Simulation summary

Calculations on the ligand transfer F* + AlCl3 → Cl* + AlFCl2, which hands Cl to a top Zr atom (originally bonded to 5 F and 3 O) on fluorinated monoclinic ZrO2(-111) surface at a F coverage of 18.0 nm⁻² (cell area 1.33 nm²) with HSE06-D3(BJ)//r2SCAN+rVV10 (remark: not checked against measurements; the starting site has a lower form; the surface is metastable, as it has a lower form) yield an energy of the most strongly bound state found (relative to the separated reactants) of -1.85 eV and a reaction energy (from the most strongly bound state found to the separated products) of 1.97 eV.
With a mean-field microkinetic model on RPBE//rev-vdW-DF2 (worse than guessing on published processes), we obtain for thermal ALD of W on W(110) from WOF4, then NH3 (doses: 10 Pa for 2 s then 100 Pa for 10 s, with 5 s purges) (remark: this model missed its lab check; saturation is unsure, as dense layers rebuild the surface; etching; that may be false, as this functional puts deposition too far uphill; etching may be this functional's error) a net W growth per cycle (400 °C) of -0.23 atoms/nm².
Calculations on an O atom (neighbours Ga at 1.83 Å (which has 4 O), Ga at 1.85 Å (4 O), Zn at 2.04 Å (4 O)) in amorphous Ga-Zn oxide (Ga:Zn = 5:1) (defect-free, quenched sample 2, 1 eV broadening, energy scale calibrated to ZnO's measured peak) with LAK with a full core hole on r2SCAN geometries (remark: not checked against measurements; a learned potential made the glass) yield a peak cross-section of the O K-edge absorption (1st of 2 peaks) of 1.07 Mb and a peak cross-section of the O K-edge absorption (2nd of 2 peaks) of 0.47 Mb.
With r²SCAN, we obtain for a Zn atom (neighbours O at 1.95, 1.98 and 1.99 Å; H at 1.74 Å; nearest metal Zn at 2.75 Å; 1.74 Å from the defect) at an O vacancy holding one H (charge +1; as H on metal; the missing O was bonded to 3 In and 1 Zn; nearest metals Zn at 2.0 Å, In at 2.3 Å, In at 2.4 Å, In at 2.8 Å and In at 2.8 Å) in a-In–Ga–Zn–O with cation ratio In:Ga:Zn = 5:1:6 (remark: not checked against measurements; a learned potential made the glass; without the cell's charged background, about 0.2 eV higher per unit of positive charge; with the core hole its sign may differ) an initial-state Zn 1s binding-energy shift (relative to its element's mean in the defect-free film) of 0.77 eV and an initial-state Zn 1s binding-energy shift (relative to the same atom without the defect) of 0.52 eV.